{"formula": "hexagonal Zr₂Mn₃Ir", "sg": "P6₃/mmc", "xc": "DFT-r2SCAN", "E_f [eV per atom]": -0.4}